We ran PBE+D3 on a sheet of 2H-SnS2 in P-3m1 (3 layers) and found that its ionization potential (IP) is 6.8 eV. Measurements on SnS2 (P-3m1) find an ionisation energy of 6.44 eV (single crystal, 300 K, slight surface contamination, possible band bending, XPS).
We ran r²SCAN on a CaMoO₄(001) slab in #88 (5.5 Å thick) and found that its ionization potential (IP) is 7.7 eV.